Computed values

[r²SCAN+rVV10] gaseous dicarbonyl(cyclopentadienyl)(ethyl)ruthenium (RuCpEt(CO)2), C atom (bonded to H, 2 C and Ru; one of 5 alike), free molecule: C–H bond length = 1.08 Å, lower end of the C–C bond-length range = 1.41 Å, max. C-C bond distance = 1.43 Å, C–Ru bond length = 2.29 Å
[scalar-relativistic r²SCAN] Cr–Mn pair (neutral atoms, isolated), lab energies for Mn on stationary Cr, classical scattering off the repulsive wall of the lowest electronic state found (remark: not checked against measurements): elastic stopping cross section at 206 eV = 285 eV Å², elastic stopping cross section at 617 eV = 542 eV Å², elastic stopping cross section at 2057 eV = 1020 eV Å², elastic stopping cross section at 6170 eV = 1570 eV Å²
[rev-vdW-DF2] reaction Ir(acac)2* → Ir(CH3C(O)CHC(CH2)O)(acac)* + H* on Al/Ir-terminated IrAl(110), acac: acetylacetonate (remark: this method missed its lab check): forward barrier Ea,fwd, referenced to the adsorbed reactant = 0.42 eV
[optB88-vdW//rev-vdW-DF2] dissociation of adsorbed NH3 into adsorbed NH2 and H on Ru(10-11) (remark: the same calculation in rev-vdW-DF2 missed its lab check): forward barrier Ea,fwd, referenced to the adsorbed reactant = 0.93 eV, transition-state energy relative to the gas-phase reactant = -0.28 eV